1. anatase hafnium oxide(1 1 0) slab, 8.4 Å thick film: DFT (r2SCAN) surface energy per unit area 1.9 J/m2
2. Mg3HfTi2N6 (C2/m), neutral N interstitial, 48-atom cell, from the pure elements: DFT-PBEsol defect formation energy 3.5 eV
3. Co3Si (Cmcm), (010) surface, 11.0 Å film: DFT-PBEsol N(E) within ~0.2 eV of EF 1.064 states/eV per atom, spin polarization near the Fermi level -43.74 %, maximum atom-resolved spin moment 1.758 Bohr magnetons
4. CaCo₂P₂ (P3₂21, no. 154), Cu-on-Co substitution (site 2 of 2), substitution level 1/12: r2SCAN+rVV10 computed occupied-unoccupied gap 0.000 eV